## rhombohedral Al8As5P3 (space group #160), neutral Al-site vacancy (site 3 of 8), 48-atom cell, from the pure elements
PBE+D3(BJ) results
remark: doubtful: it includes the strain energy of another functional's geometry
E_form: 5.09 eV